## amorphous InGaZnO4, In atom (with a share of the trapped electrons; neighbours O at 2.13, 2.13, 2.15 and 2.34 Å; nearest metal In at 2.92 Å; 5.3 Å from the defect) at interstitial H (charge -1; as a hydroxyl; nearest metals Zn at 2.4 Å, Ga at 2.6 Å, In at 2.6 Å, In at 2.9 Å and Zn at 3.2 Å)
HSE06 ΔSCF on r²SCAN geometries results
remark: not checked against measurements; a learned potential made the glass; it may ionize in a larger cell; metals trap two of the electrons, and in HSE06 such forms are almost never as stable as charge +1; includes a lasting rearrangement of the glass; without the cell's charged background, about 0.2 eV higher per unit of positive charge
EB(In 3d) − ⟨EB(In 3d, defect-free film)⟩: -0.29 eV